Calculated properties

clean anatase TiO<sub>2</sub>(101) surface, surface Ti atom (bonded to 5 O, and to Cl of the adsorbate; 0.8 Å below the adsorbate-free surface's top heavy atom; one of 3 alike) beside intact adsorbed ZrCl4, adsorbed at a surface density of 0.86 × 10¹⁴ per cm²
functional: HSE06 ΔSCF on r2SCAN+rVV10 geometries
remark: its lab check passed, but had no case like this; its calibration, in a metal, may not carry over; less sure, as electrons probably drifted into a level that the hole pulls down; less sure for a transition metal in a compound
E<sub>B</sub>(Ti 2p3/2) (adsorbate-free surface E<sub>vac</sub> = 0, calibrated to one experimental line): 463.67 eV

Si(100)-(2×1) slab fully Cl-capped at the dimers, one Cl per dimer atom, etch step (*Ge)(*Si)(*SiCl)SiCl + Cl(g) → (*Si)(*SiCl)SiCl2 + *Ge• (Cl• breaking the Si-Ge back bond, from the Si side; Ge in place of one of the site's Si neighbours), surface unit cell of 1.18 nm²
functional: HSE06-D3(BJ)//r2SCAN+rVV10
remark: this method missed its lab check on barriers; its electronic state is in doubt; other bonds change too; semilocal DFT tends to lower or remove radicals' barriers; the etchant has already bound at the start; the path was followed in a higher electronic state; the saddle covers only part of the step; the saddle may be that of another motion
backward reaction barrier: 1.37 eV

SiH<sub>3</sub>Cl* ⟶ SiH<sub>2</sub>Cl* + H* on a 8.8 nm⁻² Cl-precovered, Si-terminated RhSi(011) surface (MnP type, b < a < c), 1.58 nm² surface supercell
functional: harmonic transition-state theory on rev-vdW-DF2
remark: this method missed its lab check on clean surfaces' barriers; the layer rearranges into a higher form than its reference, and a lower one may exist; an adsorbed state may be short-lived
log10 of the reverse rate constant in s⁻¹ at 300 °C, per site at unit coverages: 0.6

tetragonal rutile tin dioxide, manganese atom occupying a tin lattice site, charge +1, spin 2, about C2v symmetry, nucleus: Sn with 6 O at 2.05 to 2.11 Å, 3.7 Å from the atom with the most spin, mean of 4 alike
functional: r2SCAN on HSE06 geometries
∫(ρ↑ − ρ↓) dV over the atom's Voronoi cell: 0.001 electrons

cubic yttrium oxide in Ia-3, calcium atom occupying an yttrium lattice site paired with a fluorine atom occupying an oxygen lattice site, charge -1, spin 1/2, on the Y site with 6 O at a mean 2.28 Å, about C1 symmetry, nucleus: Y with 5 O at 2.23 to 2.35 Å and 1 F at 2.34 Å, with the most spin
functional: PBEsol on HSE06 geometries
remark: hardly checked against measurements for such a metal; the orbital term is left out, and may be large; the isotropic part lacks core polarization
isotropic hyperfine constant a of yttrium-89: -36.8 MHz
⁸⁹Y dipolar hyperfine coupling constant T (A∥ = A<sub>iso</sub> + 2T): -3.00 MHz

F- and NH-containing amorphous Si<sub>3</sub>N<sub>4</sub> after atomic rearrangement, one impact of a neutral 35 eV Ar atom, normal incidence, aimed at a point 0.1 Å from the middle of the widest gap between the top atoms, trajectory passing 0.24 Å from H 1.7 Å below the top and 0.37 Å from N 2.5 Å below the top, slab at 0 K
functional: r2SCAN molecular dynamics
remark: one trajectory, not a mean; a learned potential made the glass
largest recoil energy imparted to any one fluorine atom of the target: 0.23 eV
largest recoil energy imparted to any one hydrogen atom of the target: 4.65 eV

clean GaSb(110) surface, reaction GaCl3(g) → GaCl2* + Cl* (dissociative adsorption; GaCl2 goes to the Sb atom and Cl to the Ga atom) at two bonded surface atoms (bare Ga and bare Sb), surface cell area 1.58 nm²
functional: r2SCAN+rVV10
TS distance between the Ga and Sb atoms that become bonded: 2.56 Å
TS distance between the Cl and Ga atoms that become bonded: 2.28 Å
TS bond length of the Ga–Cl bond that is cleaved: 3.03 Å
ν<sub>i</sub>(TS), lower bound: 67 cm⁻¹

hydroxylated α-Al2O3(0001), with 15.3 bridging OH per nm², surface O atom (bonded to H and 2 Al, and to B of the adsorbate; level with the adsorbate-free surface's top heavy atom) beside the adsorbed product of the step O-H* + O-BCl2* → (O)2BCl* + HCl (earlier: BCl3 binds at O-H and loses Cl as HCl), coverage 0.73 per nm²
functional: r2SCAN ΔSCF on r2SCAN+rVV10 geometries
remark: its lab check passed, but had no case like this; the product may have lower forms
E<sub>B</sub>(O 1s) (adsorbate-free surface E<sub>vac</sub> = 0, calibrated to one experimental line): 537.06 eV
O 1s relative binding energy (substrate line set to zero): 2.82 eV
initial-state contribution to the substrate-referenced oxygen 1s binding-energy shift: 2.26 eV
final-state relaxation term in BE(O 1s) − BE(substrate O 1s): 0.56 eV

wurtzite Al<sub>0.67</sub>Sc<sub>0.33</sub>N(0001) thin-film capacitor with its top and bottom W(110) electrodes shorted together, 8 cation planes thick, ordered alloy with zigzag chains of the rarer cation, bcc W strained to fit the film, abrupt single-domain model, with 1/3 N added for each outermost cation at its top interface, polarized away from the top interface
functional: r2SCAN+rVV10
remark: not checked against measurements
out-of-plane polarisation at the film centre normalised to the bulk value: 101 %

amorphous In-Zn-O with In:Zn = 1:3, In atom (bonded to 6 O at 2.03 to 2.30 Å), non-defective cell, melt-quench realization 7
functional: r2SCAN with semicore states
remark: such values missed their lab check, which had only other elements; a learned potential made the glass
¹¹⁵In nuclear quadrupole coupling constant (C_Q): 214 MHz

Ga-site-doped GaAs (F-43m) with 3.4×10²⁰ Zr atoms per cm³ (1.56% of that sublattice), periodically doped with neutral impurities, r2SCAN cell parameters from before doping, excluding SOC
functional: r2SCAN meta-GGA
remark: not checked against measurements; dopant states pin the Fermi level, so the carrier count is an estimate
total moment μ<sub>tot</sub> per dopant: 0.93 μ_B
spin magnetic moment at the Zr site: 0.48 μ_B
magnetic moment on the neighbours of Zr: -0.04 μ_B

silicon carbide in P6<sub>3</sub>mc, one O atom replacing one Si atom at the (5,3)-type triple Shockley SF on (0001), 4H host, Zhdanov sequence running toward the Si-terminated surface, 0 charge state, energy zero at its bulk hexagonal site
functional: PBEsol on rescaled r2SCAN geometries (VASP)
remark: not checked against measurements
E<sub>site</sub> (cubic stacking, 0.9 Å from the fault midplane toward the anion face): -0.001 eV
segregation energy in a hexagonally stacked layer 1.6 Å from the fault centre towards the cation face: -0.010 eV

a-InGaZnO (In:Ga:Zn = 10:1:1), In atom (bonded to 6 O; 3.17 Å from the defect) at interstitial H (charge -1; as a hydroxyl; nearest metals Ga at 2.5 Å, In at 2.7 Å, In at 2.9 Å, In at 2.9 Å and In at 2.9 Å)
functional: r2SCAN meta-GGA
remark: such values missed their lab check, which had only other elements; a learned potential made the glass; metals trap two of the electrons, and in HSE06 such forms are almost never as stable as charge +1
¹¹⁵In nuclear quadrupole coupling constant (C_Q): -329 MHz
quadrupolar asymmetry parameter η<sub>Q</sub>: 0.81

gas-phase ligand-exchange TS for CrO<sub>2</sub>Cl<sub>2</sub> + SiH(CH<sub>3</sub>)<sub>3</sub> → CrH(O)<sub>2</sub>Cl + SiCl(CH<sub>3</sub>)<sub>3</sub>, singlet PES
functional: ωB97X-D3(BJ)
interatomic distance R(Cr-Cl) of the cleaving bond: 2.34 Å
Mayer bond order of the breaking Cr–Cl bond: 0.72
interatomic distance R(Si-H) of the cleaving bond: 1.78 Å
Mayer bond order of the breaking Si–H bond: 0.27
bond-forming Cr···H distance: 1.60 Å
Mayer bond index for the forming Cr-H bond: 0.59

InGaZnO4 in P2/m, Al on Zn's site next to a vacancy of In, with its cations ordered, on the In site with 6 O neighbours at a mean 2.19 Å, net spin 1 μB at charge +1 and 2 μB at charge 0, in a metastable form at charge +1
functional: HISS
remark: the same atoms are lower as another defect; may be a broken-symmetry spin state; one charge is never the lowest (negative U); the spin is unsure; such barriers missed their lab check, and real ones can be far lower
classical barrier for hole capture at charge state 0 (configuration-coordinate diagram): 0.02 eV
Marcus-theory energy barrier to hole capture, initial charge 0: 0.02 eV

P on Si's site with added H near the interface of HfO2/SiO2 on Si(001), at a depth of 2.1 Å in Si, measured from interface 1 between its upper (001) face and SiO<sub>2</sub>
functional: HSE06 hybrid DFT
remark: one site in one model; includes a wider rearrangement of the stack; not checked against measurements
passivation energy E<sub>pass</sub> vs. molecular H<sub>2</sub> (E<sub>F</sub> = E<sub>v</sub> + E<sub>g</sub>/2 of Si, exothermic if negative): -0.67 eV

Si<sub>2</sub>H<sub>6</sub> adsorbed at Ru(10-15) with 2.4 nm⁻² of pre-adsorbed Me-amd, 1.69 nm² cell, Me-amd: N,N'-dimethylacetamidinate
functional: r2SCAN+rVV10//rev-vdW-DF2
remark: the same calculation in rev-vdW-DF2 missed its lab check on clean surfaces; an adsorbate has partly split; an adsorbed state may be short-lived; it may split as it lands
adsorption energy ΔE<sub>ads</sub> (exothermic negative): -4.71 eV

gas-phase dissociation V(O)Et3 → VEt3 + O
functional: r2SCAN-D4//ωB97X-D3(BJ)
remark: not checked against measurements
bond dissociation energy at 0 K: 6.95 eV

amorphous In-Ga-Zn oxide (In:Ga:Zn = 1:2:1), O atom (bonded to 1 Ga and 3 Zn at 1.91 to 2.08 Å), defect-free, quenched sample 5
functional: LAK on r2SCAN geometries
remark: such values missed their lab check; a learned potential made the glass
¹⁷O quadrupole coupling C_Q (eQV_zz/h): 1.27 MHz

amorphous Ga-Zn-O with Ga:Zn = 1:1, Zn atom (bonded to 4 O; 3.49 Å from the defect) at an O vacancy holding one H (charge -1; as H on metal; the missing O was bonded to 2 Ga and 1 Zn; nearest metals Ga at 1.2 Å, Ga at 1.7 Å, Zn at 2.7 Å, Ga at 3.5 Å and Zn at 3.6 Å)
functional: LAK on r2SCAN geometries
remark: such values missed their lab check; a learned potential made the glass; metals trap two of the electrons
nuclear quadrupole coupling constant C_Q of ⁶⁷Zn: 18.0 MHz

the reaction SiHCl3* → SiCl3* + H* on Ru/Si-terminated CsCl-type RuSi(110) precovered with 6.2 CO per nm², 0.97 nm² cell
functional: optB88-vdW//rev-vdW-DF2
remark: the same calculation in rev-vdW-DF2 missed its lab check on clean surfaces' barriers; the clean surface's value is doubtful; DFT didn't follow the whole path
ΔΔE_TS (covered − clean, each vs. gas phase): 0.17 eV

monoclinic zirconia, technetium atom occupying a zirconium lattice site, charge -3, spin 1, about C1 symmetry, nucleus: O with 1 Tc at 1.98 Å and 2 Zr at 1.99 to 2.11 Å, 1.98 Å from the atom with the most spin
functional: PBEsol on HSE06 geometries
remark: this charge is never the stable one; the ground state is unsure
isotropic part of the ¹⁷O hyperfine tensor: -1.07 MHz
axial component of the ¹⁷O hyperfine tensor, (A∥ − A<sub>iso</sub>)/2: 3.58 MHz
¹⁷O quadrupole coupling constant: -1.53 MHz
∫(ρ↑ − ρ↓) dV over the atom's Voronoi cell: 0.118 electrons

clean Co(0001) surface, Cl atom (bonded to Ta, and to Co of the surface; one of 2 alike) of intact adsorbed TaCl5, adsorbed at a surface density of 1.19 × 10¹⁴ per cm²
functional: PBEsol ΔSCF on r2SCAN+rVV10 geometries
remark: its lab check passed, but had no case like this
Cl 2p3/2 binding energy (referenced to the Fermi level, calibrated to one measured line): 198.84 eV

surface-fluorinated monoclinic HfO<sub>2</sub>(-111) (F areal density 18.3 nm⁻²), one impact of a neutral 25 eV Ar atom, incident at 30° from the normal, on a line that passes 1.72 Å from F 1.0 Å above the top and 1.09 Å from Hf 0.5 Å below the top, slab at 0 K
functional: r2SCAN molecular dynamics
remark: not checked against measurements; one trajectory, not a mean
broken-bond count in the slab among the atoms that remain, after relaxation: 2
N<sub>new</sub>, new bonds in the slab between remaining atoms after relaxing: 4